Computed values

Mg5Rh4Bi [P4/mmm] by DFT-r2SCAN -> electric field gradient V<sub>zz</sub> at Bi -8.86 ×10²¹ V/m², asymmetry parameter of the electric field gradient at Bi 0.00, magnitude of C<sub>Q</sub>(Bi) 90.4 MHz, highest nuclear quadrupole resonance frequency of bismuth 15.1 MHz
MnPdPt2 [I4/mmm] by DFT-r2SCAN -> electric field gradient V<sub>zz</sub> at Mn -1.06 ×10²¹ V/m², asymmetry parameter of the electric field gradient at Mn 0.00, magnitude of C<sub>Q</sub>(Mn) 8.42 MHz, highest nuclear quadrupole resonance frequency of manganese 2.53 MHz, electric field gradient V<sub>zz</sub> at Pd -3.49 ×10²¹ V/m², asymmetry parameter of the electric field gradient at Pd 0.00